{"compound": "β-Si3N4 (0001) with surface densities of 6.0 nm⁻² for OH and 6.0 nm⁻² for NH", "system": "surface N atom (bonded to 2 H and 2 Si; donating an H bond to Cl, donating 2 H bonds to O; 1.3 Å below the adsorbate-free surface's top heavy atom) beside intact adsorbed TaCl5, adsorbate coverage of 0.67 per nm²", "method": "HSE06 ΔSCF on r²SCAN+rVV10 geometries", "remark": "its lab check passed, but had no case like this; the surface is metastable, as it has a lower form; a bond of the surface opens", "core-level N 1s binding energy (from the vacuum level of the adsorbate-free surface, calibrated to one measured line) [eV]": 405.83, "core-level N 1s binding-energy shift (relative to the substrate's own line) [eV]": 2.93}
{"compound": "clean NiSi(010) (Pnma setting, b the shortest axis)", "system": "N atom (in C8H24N4Ta; bonded to 2 C and Ta, and to Ni of the surface) of reacted Ta(NMe2)5 (split into C8H24N4Ta (on Ni and Si) and C2H6N (on Ni and Si)), adsorbate coverage of 0.44 per nm²", "method": "RPBE ΔSCF on r²SCAN+rVV10 geometries", "remark": "its lab check passed, but had no case like this; the thin slab distorts; the surface is metastable, as it has a lower form; other products may be lower", "core-level N 1s binding energy (from the Fermi level, calibrated to one measured line) [eV]": 399.26}
{"compound": "bare GaN(10-10)", "system": "surface N atom (bonded to 3 Ga, and to Mg of the adsorbate; 0.1 Å above the adsorbate-free surface's top heavy atom) beside intact adsorbed MgCp2, coverage 1.01 per nm²", "method": "r²SCAN ΔSCF on r²SCAN+rVV10 geometries", "remark": "its lab check passed, but had no case like this; partly dissociated, with a bond stretched by over 18%", "core-level N 1s binding energy (from the vacuum level of the adsorbate-free surface, calibrated to one measured line) [eV]": 401.61, "core-level N 1s binding-energy shift (relative to the substrate's own line) [eV]": -0.18, "initial-state part of the N 1s shift (relative to the substrate's own line) [eV]": -0.23, "final-state (screening) part of the N 1s shift (relative to the substrate's own line) [eV]": 0.05}
{"compound": "ZnO(10-10) (wurtzite, clean surface)", "system": "N atom (in C2H6N; bonded to 2 C, and to 2 Zn of the surface) of the adsorbed product of the step ZrCp(NMe2)3 → Zr(C5H5)(NMe2)2* + NMe2*, adsorbate coverage of 0.75 per nm²", "method": "HSE06 ΔSCF on r²SCAN+rVV10 geometries", "remark": "its lab check passed, but had no case like this; the product may have lower forms", "core-level N 1s binding energy (from the vacuum level of the adsorbate-free surface, calibrated to one measured line) [eV]": 402.81}
{"compound": "Si0.5Ge0.5(100)-p(2×2) (clean, asymmetric-dimer model)", "system": "N atom (in C6H18N3Sn; bonded to 2 C and Sn, and to Si of the surface) of reacted Sn(NMe2)4 (split into C6H18N3Sn (on Ge and Si) and C2H6N (on Si)), adsorbate coverage of 0.82 per nm²", "method": "PBEsol ΔSCF on r²SCAN+rVV10 geometries", "remark": "its lab check passed, but had no case like this; one random arrangement of the alloy; other products may be lower", "core-level N 1s binding energy (from the vacuum level of the adsorbate-free surface, calibrated to one measured line) [eV]": 404.29}
{"compound": "α-cristobalite SiO2(101) with 4.9 Q³ silanols/nm²", "system": "N atom (in a molecule with no bond to the surface; bonded to H and 2 C; accepting an H bond from O) of intact adsorbed HNEt2, adsorbate coverage of 0.61 per nm²", "method": "r²SCAN ΔSCF on r²SCAN+rVV10 geometries", "remark": "its lab check passed, but had no case like this; at best metastable, as a reacted form is lower", "core-level N 1s binding energy (from the vacuum level of the adsorbate-free surface, calibrated to one measured line) [eV]": 405.21}
{"compound": "NH-terminated TiN(111) (1 ML of NH on the sites of the next N layer)", "system": "surface N atom (bonded to H and 3 Ti, and to In of the adsorbate; 0.1 Å above the adsorbate-free surface's top heavy atom) beside the adsorbed product of the step N-H* + InMe3 → N-InMe2* + CH4, adsorbate coverage of 1.08 per nm²", "method": "r²SCAN ΔSCF on r²SCAN+rVV10 geometries", "remark": "its lab check passed, but had no case like this; an idealized termination; the product may have lower forms", "core-level N 1s binding energy (from the Fermi level, calibrated to one measured line) [eV]": 397.05, "core-level N 1s binding-energy shift (relative to the substrate's own line) [eV]": -0.17, "initial-state part of the N 1s shift (relative to the substrate's own line) [eV]": -0.64, "final-state (screening) part of the N 1s shift (relative to the substrate's own line) [eV]": 0.47}
{"compound": "fluorinated monoclinic HfO2(001), with 7.6 bridging F per nm²", "system": "N atom (bonded to 3 F, and to Hf of the surface) of intact adsorbed NF3, coverage 0.95 per nm²", "method": "PBEsol ΔSCF on r²SCAN+rVV10 geometries", "remark": "its lab check passed, but had no case like this; one of several forms of this termination; the surface is metastable, as it has a lower form; at best metastable, as a reacted form is lower; less sure, as electrons probably drifted into a level that the hole pulls down", "core-level N 1s binding energy (from the vacuum level of the adsorbate-free surface, calibrated to one measured line) [eV]": 413.46}
{"compound": "pristine W(110)", "system": "N atom (in C2H5N; bonded to 2 C, and to 2 W of the surface) of the adsorbed product of the step NMe2* → MeN=CH2* + H* (earlier: NMe2 is adsorbed alone), adsorbate coverage of 0.88 per nm²", "method": "RPBE ΔSCF on r²SCAN+rVV10 geometries", "remark": "its lab check passed, but had no case like this; the product may have lower forms", "core-level N 1s binding energy (from the Fermi level, calibrated to one measured line) [eV]": 398.66}
{"compound": "Si(100)-(2×1), with one NH2 and one H on each dimer, and every NH2 on the same side of the row", "system": "surface N atom (bonded to 2 H and Si, and to Ga of the adsorbate; donating an H bond to N; 0.1 Å below the adsorbate-free surface's top heavy atom) beside intact adsorbed GaEt3, coverage 0.85 per nm²", "method": "PBEsol ΔSCF on r²SCAN+rVV10 geometries", "remark": "its lab check passed, but had no case like this", "core-level N 1s binding energy (from the vacuum level of the adsorbate-free surface, calibrated to one measured line) [eV]": 402.89}
{"compound": "pristine Co(0001)", "system": "N atom (in C5H16NSi2; bonded to H and 2 Si, and to Co of the surface) of reacted SiMe3(NHSiMe3) (split into C5H16NSi2 (on Co) and CH3 (on Co)), adsorbate coverage of 0.68 per nm²", "method": "PBEsol ΔSCF on r²SCAN+rVV10 geometries", "remark": "its lab check passed, but had no case like this; other products may be lower", "core-level N 1s binding energy (from the Fermi level, calibrated to one measured line) [eV]": 397.92}
{"compound": "amorphous Al2O3 with a surface OH density of 7.2 nm⁻²", "system": "N atom (in C16H41N4Ta; bonded to C and Ta) of reacted Ta(NtBu)(NEt2)3 (turned into C16H41N4Ta (with H2 from the slab, on O)), adsorbate coverage of 0.45 per nm²", "method": "HSE06 ΔSCF on r²SCAN+rVV10 geometries", "remark": "its lab check passed, but had no case like this; one small patch, and a learned potential made the glass; the surface is metastable, as it has a lower form; other products may be lower", "core-level N 1s binding energy (from the vacuum level of the adsorbate-free surface, calibrated to one measured line) [eV]": 401.64}
{"compound": "monoclinic ZrO2(-111) hydroxylated to 4.5 bridged OH groups/nm²", "system": "N atom (bonded to H and 2 C; donating an H bond to O) of intact adsorbed pyrrole, adsorbate coverage of 0.75 per nm²", "method": "HSE06 ΔSCF on r²SCAN+rVV10 geometries", "remark": "its lab check passed, but had no case like this", "core-level N 1s binding energy (from the vacuum level of the adsorbate-free surface, calibrated to one measured line) [eV]": 404.83}
{"compound": "pristine Mo(110)", "system": "N atom (bonded to 2 C and Hf) of intact adsorbed Hf(NEt2)4, adsorbate coverage of 0.65 per nm²", "method": "r²SCAN ΔSCF on r²SCAN+rVV10 geometries", "remark": "its lab check passed, but had no case like this; the hole is probably overscreened in this small cell; a charge-transfer final state, so the main line may lie higher", "core-level N 1s binding energy (from the Fermi level, calibrated to one measured line) [eV]": 397.98}
{"compound": "TiN(111)/orthorhombic Hf0.5Zr0.5O2/TiN(111) stack", "system": "N atom (bonded to 6 Ti at 2.13 to 2.17 Å; 3.0 Å from the defect's centre; 3.5 Å into the electrode from the electrode's outer plane that the polarization points towards) at O on N's site (3.5 Å into the electrode from the electrode's outer plane that the polarization points towards) in a stack", "method": "LAK ΔSCF on r²SCAN geometries", "remark": "atoms' shifts narrowly missed their lab check; one small model of the interface; the stack's own moments are left out", "core-level N 1s binding energy (from the Fermi level, calibrated to one measured line) [eV]": 397.05, "core-level N 1s binding-energy shift (relative to the mean line inside the electrode without the defect) [eV]": 0.06}
{"compound": "bare β-Ga2O3 (010) surface", "system": "N atom (bonded to 2 C and Hf, and to Ga of the surface; N-C 1.49 to 1.50 Å, N-Hf 2.22 Å, N-surface Ga 2.02 Å) of intact adsorbed Hf(NMe2)4, adsorbate coverage of 0.73 per nm²", "method": "r²SCAN ΔSCF on r²SCAN+rVV10 geometries", "remark": "its lab check passed, but had no case like this; the surface is metastable, as it has a lower form; partly dissociated, with a bond stretched by over 18%; a bond of the surface opens", "core-level N 1s binding energy (from the vacuum level of the adsorbate-free surface, calibrated to one measured line) [eV]": 404.85}
{"compound": "Ru(0001)-(1×1)-H with H in all fcc hollows", "system": "N atom (bonded to 2 H and C, and to Ru of the surface) of intact adsorbed MeNH2, adsorbate coverage of 0.99 per nm²", "method": "RPBE ΔSCF on r²SCAN+rVV10 geometries", "remark": "its lab check passed, but had no case like this", "core-level N 1s binding energy (from the Fermi level, calibrated to one measured line) [eV]": 399.63}
{"compound": "clean AlN(10-10)", "system": "surface N atom (bonded to 4 Al; 0.1 Å below the adsorbate-free surface's top heavy atom) beside intact adsorbed W(CO)6, adsorbate coverage of 1.08 per nm²", "method": "r²SCAN ΔSCF on r²SCAN+rVV10 geometries", "remark": "its lab check passed, but had no case like this; at best metastable, as a reacted form is lower; a bond of the surface opens", "core-level N 1s binding energy (from the vacuum level of the adsorbate-free surface, calibrated to one measured line) [eV]": 401.07, "core-level N 1s binding-energy shift (relative to the substrate's own line) [eV]": -0.04, "initial-state part of the N 1s shift (relative to the substrate's own line) [eV]": -0.15, "final-state (screening) part of the N 1s shift (relative to the substrate's own line) [eV]": 0.11}